Calculated properties

When a substitutional vanadium impurity at the B site in zinc-blende boron nitride (charge +2, atom: N with 3 B at 1.59 Å and 1 V at 1.75 Å, 1.7 Å from the defect) is calculated with PBEsol ΔSCF on r2SCAN geometries (remark: such values missed their lab check; less sure, as charge may have moved towards the hole), the binding-energy shift of the N 1s photoemission peak from its position in the defect-free material is 1.41 eV.
When a Cl atom (in Cl2Si; bonded to Si) of reacted SiHCl3 (split into Cl2Si (on Rh), H (on Rh) and Cl (on Rh)) on bare Rh(111) (coverage 1.01 per nm²) is calculated with r2SCAN ΔSCF on r2SCAN+rVV10 geometries (remark: its lab check passed, but had no case like this; other products may be lower), the Cl 2p3/2 BE (vs. EF, one-point calibration to experiment) is 198.92 eV.
We ran DD-r2SCAN + one-dimensional multiphonon theory with HSE06 coupling on N at an interstitial site neighboring As at a substitutional site (N_i–As_Si) in diamond cubic elemental silicon (net spin moment: 1 μB for charge +1, 0 μB for charge 0) (remark: one charge is never the lowest (negative U); such values missed their lab check badly, and real capture can be far faster) and found that its σp(T = 300 K) for direct multiphonon capture of a hole at a defect of charge 0 is 2.6e-15 cm².
When a surface Mo atom (bonded to 10 Mo, and to C of the adsorbate; level with the adsorbate-free surface's top heavy atom) beside intact adsorbed Ru(EtCp)2 on clean Mo(110) (at a coverage of 0.89/nm²) is calculated with r2SCAN+rVV10 (remark: partly dissociated, with a bond stretched by over 18%), the shortest Mo–Mo bond length is 2.64 Å, the length of the longest molybdenum–molybdenum bond is 3.16 Å and the surface–adsorbate Mo–C bond length is 2.38 Å.
When a Ga atom (bonded to 4 O; 3.49 Å from the defect) at interstitial H (charge +1; as a hydroxyl; nearest metals Zn at 2.3 Å, Zn at 2.4 Å, Zn at 2.5 Å, Ga at 2.8 Å and Zn at 2.8 Å) in a-InGaZnO (In:Ga:Zn = 1:3:6) is calculated with HSE06 on r2SCAN geometries (remark: such values missed their lab check; a learned potential made the glass), the ⁷¹Ga quadrupolar coupling constant C_Q is 10.9 MHz.
We ran PBEsol on an ordered substitutional alloy with In occupying 1/16 of the Ge sites in Ge (germanium) (Fd-3m) (cell formula Ge15In, SG F-43m, charge 0, shear plane (111), shear direction [11-2], other σij = 0) and found that its true stress in shear at 21% strain is 4.12 GPa, its true stress in shear at 24.5% strain is 4.13 GPa and its true stress in shear at 28% strain is 3.98 GPa.
We ran r2SCAN on Al-doped ZnSe (F-43m, 6.9×10²⁰ cm⁻³, 3.12% of Zn sites substituted) (periodically doped with neutral impurities, r2SCAN cell parameters from before doping, excluding SOC) (remark: not checked against measurements; the sampled k-points may miss some valleys) and found that its Fermi energy measured from the bottom of the conduction band is 1.154 eV.
When the elementary step MoN(PF3)* → MoN* + PF3* on the Mo/N termination of β-Mo2N(001) is calculated with optB88-vdW//rev-vdW-DF2 (remark: the same calculation in rev-vdW-DF2 missed its lab check; a ligand is bound by another atom than usual; no saddle was found on the path), the barrier along the proposed path, relative to the adsorbed reactant is 0.36 eV.
We ran r2SCAN on an O atom (bonded to 2 In, 1 Ga and 1 Zn; 3.93 Å from the defect) at an O vacancy with one H 2.7 Å away (charge -1; as H on metal; the missing O was bonded to 2 In and 1 Zn; the metals nearest to the vacant site are Zn at 1.7 Å, In at 1.7 Å, In at 2.3 Å, Zn at 3.2 Å and In at 3.3 Å) in amorphous InGaZnO4 of low density (5.53 g/cm³) (remark: not checked against measurements; a learned potential made the glass; metals trap two of the electrons, and in HSE06 such forms are almost never as stable as charge +1; without the cell's charged background, about 0.2 eV higher per unit of positive charge; with the core hole its sign may differ) and found that its initial-state O 1s binding energy relative to the average for oxygen in the defect-free film is 0.66 eV and its O 1s BE shift (initial state only, same atom, defective minus pristine) is -0.05 eV.
We ran r2SCAN on C in place of Si at the coincidence phase boundary where Si-terminated NiSi2(111) meets Si-terminated 3C-SiC(111) (lowest-energy site, one solute atom per 1.13 nm², 9:13 surface unit cell match, twist angle 13.9°, SiC strain 2.9% and 2.9%) (remark: an idealized interface, with no sites tried inside the SiC) and found that its d_min(C-Si) at the C solute is 1.86 Å, its d_min(C-Ni) at the C solute is 1.89 Å, its atoms-in-molecules (AIM) charge of the C solute atom is -2.35 e and its carbon solute atomic volume from Voronoi analysis is 11.3 Å³.
When the reaction Si-H + HCl → Si-Cl + H2 of one molecule with one Si-H bond in silicon-rich hydrogenated amorphous silicon nitride (SiN:H) with 13% H (modelled as Si52N56H16) (at one 1.48 Å bond picked as typical, with the attacked Si bonded to 1 H, 2 N and 1 Si, and the leaving H to 1 Si) is calculated with r2SCAN on r2SCAN+rVV10 geometries (remark: barely checked against measurements; the glass is a bond-switching model; probably about 0.2 eV too low, to judge by coupled cluster on molecules; the highest of 2 saddles; a higher saddle may lie on the way), the ΔE‡ (relative to the separated gas molecule and glass) is 1.84 eV and the ΔE‡ relative to the molecule's lowest minimum beside the bond is 1.03 eV.
We ran PBEsol on polar Pca2₁ HfO2 with cation-site fractions of 3.12% Sr and 6.25% Ta (unstressed, a single quasi-random Hf29Ta2SrO64 supercell, uniform P reversal in which polar and spacer layers trade places) (remark: not checked against measurements; another path to the same state is lower) and found that its switching barrier Eb is 75.5 meV per formula unit.
We ran r2SCAN molecular dynamics on the recoil ejection of SiO2 from the surface of Si0.5Ge0.5(100)-(2×1), with one H on each dimer atom, then modified (added O: 3.3 per nm²) (kick along the outward normal to the group SiO2 as a whole with ligands that it shared with its neighbours, which has 1 Si-Ge, 1 Si-O and 2 O-Si bonds to the surface and whose Si lies 2.69 Å below the highest atom, 1.22 nm² cell at 0 K) (remark: not checked against measurements; it passes close to another atom; a weaker kick sends it skimming sideways, and might free it in the end; the threshold for a recoil of one of its atoms alone could be quite different) and found that its threshold recoil energy for ejection of Si as SiO is 15.5 eV.
We ran r2SCAN+rVV10 on a single S adatom on the uncovered wurtzite ZnO(10-10) surface and found that its adatom–O bond length (shortest) at the most stable site is 1.72 Å, its zad − z_top(clean) at the lowest-energy site is 1.44 Å, its Bader charge at the most stable site is 0.01 e and its unsigned Hirshfeld spin moment of the adatom in its ground-state adsorption site is 0.00 μ_B.
We ran ωB97M-V//ωB97X-D3(BJ) on the gas-phase abstraction Si(CH3)3(N(CH3)2) + Cl → Si(CH2)(CH3)2(N(CH3)2) + HCl and found that its ΔrH(298 K) is -7.5 kJ/mol, its ΔG_rxn (100 °C, 1 bar) is -18.4 kJ/mol, its ΔG_rxn (200 °C, 1 bar) is -21.3 kJ/mol, its ΔG_rxn (300 °C, 1 bar) is -24.2 kJ/mol and its ΔG_rxn (400 °C, 1 bar) is -27.1 kJ/mol.
We ran RPBE on r2SCAN geometries on Re dissolved in hexagonal TaSi2 (tantalum disilicide) (P6222) (chemical-potential range limited by precipitation of the pure elements or by vacancies forming spontaneously, without other compounds as competing phases) (remark: not checked against measurements) and found that its Ta-rich equilibrium activation enthalpy of interstitial diffusion, with its most stable site as the zero of energy is 4.81 eV and its Si-rich equilibrium activation enthalpy of interstitial diffusion, with its most stable site as the zero of energy is 6.14 eV.
We ran HISS on H at an interstitial site neighboring a missing Si atom (H_i–v_Si) in quartz (silicon(IV) oxide) (P3221) (N↑ − N↓ equivalent to 1 μB at q = -2 and 0 μB at q = -3, higher-lying local minimum at q = -2) (remark: one charge is never the lowest (negative U); an unsure charge correction; from an extrapolated curve; such barriers missed their lab check, and real ones can be far lower) and found that its classical barrier for hole capture at charge state -3 (configuration-coordinate diagram) is 2.31 eV.
When a SrTiO3/SrSnO3 superlattice (perovskite structure, (110) orientation) (alternating 1 and 1 cation layers, zero stress, space group P21, pseudocubic axes with a ≤ b) is calculated with r2SCAN+rVV10 (remark: not checked against measurements), the unit cell parameter a is 3.962 Å, the lattice parameter b is 3.966 Å, the lattice parameter c is 3.997 Å, the volume per f.u. is 62.82 Å³, the mean octahedron–anion–octahedron bond angle is 164.1 degrees and the maximum angular distortion of the unit cell from 90° is 0.2 degrees.
When Ir_Ru in RuAl(110) (Al/Ru-terminated, site depth 4.2 Å) is calculated with RPBE on rescaled rev-vdW-DF2 geometries (remark: the same calculation in rev-vdW-DF2 missed its lab check on pure metals), the Ir_Ru defect formation energy with chemical potentials from solid Ir and solid Ru is -0.83 eV.
When a C atom (in C5HF6O2, which has no bond to the surface; bonded to O and 2 C; one of 2 alike) of reacted hexafluoroacetylacetone (enol) (split into C5HF6O2 (with no bond to the surface) and H (on N)) on GaN(0001) surface with 3/4 of the topmost Ga atoms terminated by NH2 and the remaining 1/4 by NH3 (at a coverage of 0.95/nm²) is calculated with r2SCAN on r2SCAN+rVV10 geometries (remark: the slab has an unscreened polarization field; other products may be lower), the ground-state q_Bader(C) is 0.81 e, the final-state Bader charge of C, including the core-hole charge is -0.27 e and the core-hole-induced increase in the adsorbate's Bader electron count (overestimates CT) is 0.09.
When Ta on the Cu site at the CSL interface between Al-terminated θ-CuAl2(001) and O-terminated α-quartz SiO2(0001) (one solute atom per 1.08 nm², with SiO2 strained 3.5% and -0.4% to fit a 3:5 surface-cell match at 15° rotation) is calculated with r2SCAN (remark: not checked against measurements; an idealized interface, with no sites tried inside the SiO2; the partner has distorted; may depend strongly on the coverage; the conductor would break within itself first; the fracture surfaces are metastable; the bare oxygen-rich face may have a lower form), the free-surface segregation energy (substitutional, bulk CuAl2 reference, solute on the CuAl2 fracture face, negative = binding) is -0.97 eV.
We ran r2SCAN+rVV10 on a nearest-neighbor C_S–C_S pair on opposite sides of a free-standing 2H-WS2 monolayer (remark: such values missed their lab check) and found that its charge-state transition level (+/0) referenced to the VBM is -0.23 eV, its donor ionization energy (+/0) is 2.20 eV, its vacuum-aligned ε(+1/0) is -6.18 eV, its acceptor ionization energy (0/-) is 0.95 eV, its charge-state transition level (0/-) under the CBM is 1.02 eV and its vacuum-aligned ε(0/-1) is -5.00 eV.
We ran HSE06 on r2SCAN geometries on an H atom (of a hydroxyl; nearest O at 0.986 and 2.37 Å; its O has In at 2.09 Å (which has 6 O), In at 2.32 Å (6 O), In at 2.39 Å (7 O)) at interstitial H (charge -1; as a hydroxyl; nearest metals In at 2.1 Å, In at 2.4 Å, In at 2.4 Å, In at 2.7 Å and In at 2.8 Å) in amorphous In-Ga-O with In:Ga = 2:1 (remark: such values missed their lab check, which had only other elements; a learned potential made the glass; the structure isn't a minimum in HSE06; it may ionize in a larger cell; metals trap two of the electrons, and in HSE06 such forms are almost never as stable as charge +1) and found that its ²H quadrupole coupling constant C_Q is 0.239 MHz and its quadrupolar asymmetry is 0.08.
When an O atom (bonded to 2 In and 1 Ga; 3.68 Å from the defect) at interstitial H (charge +1; as a hydroxyl; nearest metals In at 2.4 Å, Ga at 2.4 Å, Ga at 2.5 Å, In at 2.6 Å and In at 3.8 Å) in amorphous In-Ga oxide (In:Ga = 1:1) is calculated with LAK on r2SCAN geometries (remark: such values missed their lab check; a learned potential made the glass), the C_Q (e²qQ/h) of ¹⁷O is 4.84 MHz.
We ran r2SCAN on a Zn atom (bonded to 4 O; 2.27 Å from the defect) at an O vacancy holding one H (charge -1; as H on metal; the missing O was bonded to 2 In and 2 Zn; nearest metals Zn at 1.7 Å, In at 2.2 Å, Zn at 2.3 Å, In at 2.6 Å and Zn at 3.7 Å) in a-InGaZnO (In:Ga:Zn = 3:1:1) (remark: such values missed their lab check; a learned potential made the glass; it may ionize in a larger cell; metals trap two of the electrons, and in HSE06 such forms are almost never as stable as charge +1) and found that its ⁶⁷Zn quadrupole coupling constant (C_Q) is -25.9 MHz and its quadrupolar asymmetry is 0.77.
We ran rev-vdW-DF2//r2SCAN+rVV10 on the reaction Zr* + 4 F* + HBr(g) → Zr vacancy + ZrF3Br(g) + HF(g) at a top Zr atom (originally bonded to 6 F) on amorphous ZrF4 model (1.39 nm² supercell) (remark: r2SCAN+rVV10 missed its lab check on which materials etch; one site of one small amorphous model) and found that its overall reaction energy per removed atom is 2.62 eV.
When adsorbed NiCl2 on Al-terminated Ni2Al3(10-11) is calculated with r2SCAN+rVV10//rev-vdW-DF2 (remark: the same calculation in rev-vdW-DF2 missed its lab check on binding energies), the adsorption free energy in the harmonic approximation at 200 °C and 10 Pa is -4.08 eV, the adsorption free energy in the harmonic approximation at 300 °C and 10 Pa is -3.82 eV and the adsorption free energy in the harmonic approximation at 400 °C and 10 Pa is -3.56 eV.
When an O atom (bonded to 2 In and 2 Zn; 3.69 Å from the defect) at an O vacancy holding one H (charge -1; as H on metal; the missing O was bonded to 2 In and 2 Zn; nearest metals Zn at 1.9 Å, In at 2.1 Å, In at 2.3 Å, Zn at 2.7 Å and Zn at 3.2 Å) in amorphous In-Zn-O with In:Zn = 1:2 is calculated with r2SCAN (remark: such values missed their lab check; a learned potential made the glass; it may ionize in a larger cell; metals trap two of the electrons, and in HSE06 such forms are almost never as stable as charge +1), the C_Q (e²qQ/h) of ¹⁷O is 1.25 MHz and the quadrupolar asymmetry is 0.43.
We ran HSE06 (relaxed in HSE06) on O_i defect in amorphous In-Zn oxide, cation ratio In:Zn = 5:1 (site hosting a peroxo group at defect charge 0, one O bound to two In (2.13, 2.21 Å) and the other to three In (2.14, 2.33, 2.63 Å)) (remark: a learned potential made the glass; not checked against measurements, and a related check on crystals missed; one site in one model; includes a lasting rearrangement of the glass) and found that its charge-state transition level (0/-) under the CBM is -0.07 eV.
When a substitutional Fe impurity at the Mg site (Fe_Mg) in tetragonal ZnMgSe2 (P-4m2) (ordered alloy) is calculated with r2SCAN+rVV10 with HSE06 band edges (remark: this method missed its lab check), the maximum stable charge state is 1 e.
We ran r2SCAN on vacancy-assisted Co migration in orthorhombic RhSi (rhodium monosilicide) (Pnma) (at a Rh lattice site with a paired Rh vacancy, cell axes ordered b < a < c) and found that its Bader atomic charge of cobalt in the transition-state configuration is -0.32 e, its local magnetic moment on Co in the transition state is 0.71 μ_B, its relaxation volume at the saddle point is -1.6 Å³, its shortest Co-Si interatomic distance at the saddle point is 2.29 Å and its shortest Co-Rh interatomic distance at the saddle point is 2.63 Å.
When OH-covered amorphous HfO2 (6.7 nm⁻²) at a HCl coverage of 1.7 nm⁻² (1.20 nm² supercell) is calculated with r2SCAN+rVV10 (remark: a rebuilt layer, which a real surface needn't reach; from a provisional projection; one patch of a glass that a learned potential made), the average H–O ICOHP of added H bonded to 1 O is -9.02 eV and the mean ICOBI per H–O bond, added H with 1 O neighbors is 0.75.